Calculations on ordered ScSbSe0.75S0.25 (I4mm) with DFT-PBEsol yield a formation energy per atom of -1.09 eV per atom.
Calculations on CsMgP (P4/nmm) with hybrid DFT (HSE06) yield a lattice parameter along the a axis of 4.507 angstrom, a c-axis length of 8.734 angstrom, a theoretical density of 3.522 g/cm^3, a ⟨dNN⟩ of 2.955 angstrom and a Cs–neighbour distance averaged over the 18 closest atoms of 4.049 angstrom.
With DFT (r2SCAN), we obtain for LaN2 (C2/c) a lattice parameter along the a axis of 6.741 angstrom, a cell parameter along the b axis of 4.124 angstrom, a c-axis length of 6.505 angstrom, a theoretical density of 6.299 g/cm^3, a ⟨dNN⟩ of 1.656 angstrom and a conventional unit-cell parameter β of 103.3 °.
With DD-RSH-CAM, we obtain for LiZrPdAl (F-43m) a calculated largest gap near EF of 0.857 eV and a calculated E_LUMO − E_HOMO of 0.857 eV.